First-principles data

crystal; case; method; remark; result
amorphous Y2O3; reaction Y-O + HF → Y-F + H-O of one molecule with one Y-O bond, at one 2.19 Å bond picked as typical, with the attacked Y bonded to 6 O, and the leaving O to 4 Y at angles of 107°, 110° and 133° to the bond; r²SCAN+rVV10; "this method missed its lab check on reaction energies; a learned potential made the glass; other bonds change too; the search is unsure in glasses with a metal; the molecule falls apart with no barrier; the attacked bond doesn't fully break"; product-state energy with the free molecule plus empty glass as the zero of energy (negative = more stable) -1.35 eV
α-cristobalite SiO2(101) with 4.9 single silanols per nm²; "Cl atom (in Cl3HHfInO2; bonded to Hf; one of 2 alike) of the adsorbed product of the step In-O-H* + HfCl4 → In-O-HfCl3* + HCl (earlier: InMe3 binds at O-H and loses Me as CH4, then H2O replaces the grafted group's Me with OH, releasing CH4 (twice)), coverage 0.61 per nm²"; r²SCAN ΔSCF on r²SCAN+rVV10 geometries; "its lab check passed, but had no case like this; the product may have lower forms"; Cl 2p3/2 core-electron binding energy (CEBE) from the adsorbate-free substrate's vacuum level on a scale anchored to one measured line 204.33 eV
gaseous SnMe2(NH2)⁺; singlet, cation of: amidodimethyltin; ωB97X-D3(BJ); -; zero-point vibrational energy 2.691 eV
outward diffusion of H at the Al-terminated RuAl(100) surface; 1.4 H atoms/nm², from its most stable site up to 2.15 Å deep to that on the surface; r²SCAN+rVV10 on rescaled rev-vdW-DF2 geometries; "not checked against measurements; has an imaginary mode, so a lower structure may lie near"; overall activation barrier Ea (not ZPE-corrected) 0.57 eV